| formula | space group | functional | remark | E_f [eV atom⁻¹] |
|---|---|---|---|---|
| AlCu2Ir | F-43m | vdW-DF-C09 | - | -0.3 |
| Au6PdLi | I4/mmm | WC | doubtful: it includes the strain energy of another functional's geometry | -0.2 |
| A15 PtNb3 | Pm-3n | PBEsol | - | -0.4 |
| PtMgLiAs | F-43m | r2SCAN | - | -0.6 |
| NaRb3I4 | Cmmm | r2SCAN | - | -1.8 |
| Al2SiTe | I-42d | rSCAN | - | -0.2 |
| CdZn3SSe3 | R3m | LDA | doubtful: it includes the strain energy of another functional's geometry | -0.4 |
| Be3Zn3S5Se | P3m1 | r2SCAN | - | -1.0 |
| Ga2Al2GeAs2Se | C2 | MACE-MPA-0+D3(BJ) (machine-learned potential) | - | -0.3 |
| Pt8Ru3Fe | C2/m | AM05 | not the ground state; doubtful: it includes the strain energy of another functional's geometry | 0.0 |
| Ru3HfB | Pm-3m | r2SCAN | - | -0.5 |
| Cu2PbO2 | I41/amd | PBEsol | - | -0.6 |